DFT results

When a C atom (in C3H7O; bonded to 3 H and C; one of 2 alike) of reacted acetone (turned into C3H7O (with H from the slab, on Ru)) on Ru(0001) surface with a monolayer of hydrogen adsorbed at fcc hollow sites (adsorbate coverage of 0.99 per nm²) is calculated with r2SCAN ΔSCF on r2SCAN+rVV10 geometries (remark: not checked against measurements; other products may be lower), the initial-state part of the C 1s shift (relative to C bonded to 3 H and C in gaseous acetone, after adding the adsorbate-free surface's work function) is 0.47 eV.

When a C atom (bonded to 2 N, and to Si of the surface) of intact adsorbed 1,3-dimethylimidazol-2-ylidene on chlorine-passivated Si(100)-2×1 surface with a single Cl on every dimer atom (adsorbate coverage of 0.85 per nm²) is calculated with r2SCAN ΔSCF on r2SCAN+rVV10 geometries (remark: not checked against measurements; a bond of the surface opens), the initial-state part of the C 1s shift (relative to C bonded to 2 N in gaseous IMe) is 4.07 eV.

We ran r2SCAN ΔSCF on r2SCAN+rVV10 geometries on a C atom (in C4H12NSi; bonded to 3 H and Si; one of 2 alike) of the adsorbed product of the step SiMe2(NMe2)2 → SiMe2(NMe2)* + NMe2* on clean TiN(100) surface (adsorbate coverage of 0.86 per nm²) (remark: not checked against measurements; the product may have lower forms) and found that its initial-state part of the C 1s shift (relative to C bonded to 3 H and Si in gaseous SiMe2(NMe2)2, after adding the adsorbate-free surface's work function) is -0.37 eV.